{"compound": "Zn4Hg2S3Se3", "space_group": "No. 156", "system": "under uniaxial strain of -2% in the [0001] direction", "method": "DFT-r2SCAN", "strain energy [meV/atom]": 2.734, "axial stress under uniaxial loading (tensile positive) [GPa]": -1.864}
{"compound": "InSbS4", "space_group": "P2/m", "system": "-0.5% uniaxial strain along [010]", "method": "HSE06+D3", "remark": "without LO-TO splitting", "ω_max(Γ) [1/cm]": 361}
{"compound": "ScInN2", "space_group": "P4mm", "method": "PET-OMat-S (machine-learned potential)", "formation energy from the elements [eV/atom]": -0.81}
{"compound": "AgInSn", "space_group": "Ima2", "method": "TPSS", "N(E) within ~0.4 eV of E_F [states/eV per atom]": 0.400}
{"compound": "Al3BN3Sb", "space_group": "No. 156", "method": "BLYP", "calculated energy gap [eV]": 0.00}
{"compound": "SnZrHf2Se8", "space_group": "No. 156", "method": "HLE16", "calculated E_g^dir [eV]": 1.290}
{"compound": "HfIr2Ga", "space_group": "I4/mmm", "system": "-0.8% biaxial strain in the (001) plane", "method": "DFT-r2SCAN", "wavenumber of the lowest-lying optical phonon at the Brillouin zone centre (negative if imaginary) [1/cm]": 122.8}
{"compound": "IrLaSr", "space_group": "No. 156", "method": "SOGGA", "formation energy from the elements [eV/atom]": -0.23}
{"compound": "Ba2GeO4", "space_group": "No. 139", "system": "under uniaxial strain of -1% in the [001] direction", "method": "rigid-ion Morse (force field)", "wavenumber of the lowest-lying optical phonon at the Brillouin zone centre (negative if imaginary) [1/cm]": 102.2}
{"compound": "In2B2AsSb3", "space_group": "Pmm2", "method": "DFT-HSE06", "formation energy from the elements [eV/atom]": 0.30}
{"compound": "NbScCa2O6", "space_group": "No. 225", "method": "DFT-r2SCAN", "calculated E_g^dir [eV]": 3.283}
{"compound": "Ga4SiGeS2", "space_group": "No. 82", "method": "mBJ", "remark": "doubtful", "m_h* (harmonic average over directions) [mₑ]": 0.502}